First-principles data

cubic ordered Sr0.5Ca0.5Cd in Fm-3m, cubic / PET-MAD-S 1.6 (machine-learned potential) / formation energy from the elements: -0.34 eV atom⁻¹